{"compound": "Y-Rh-Sn compound YRh₃Sn₂", "space_group": "P6mm", "method": "SOGGA", "density of states N(E) averaged over approximately EF ± 0.2 eV [states/eV per atom]": 0.261}
{"compound": "LaAuSb₂ (lanthanum gold antimonide)", "space_group": "P4/nmm", "method": "PET-MAD-S 1.6 (machine-learned potential)", "lowest zone-centre optic mode frequency (negative when imaginary) [cm^-1]": 33.10}
{"compound": "1T-MnSe₂", "method": "PBEsol+DMFT", "maximum PM-phase persistent d-shell moment [μ_B]": 3.107, "maximum short-time (τ = 0) d-shell moment [μ_B]": 3.352}
{"compound": "RhNiSi4", "space_group": "R-3m", "method": "PET-OMat-S (machine-learned potential)", "remark": "without LO-TO splitting", "highest-frequency Γ mode without LO–TO splitting [cm^-1]": 372}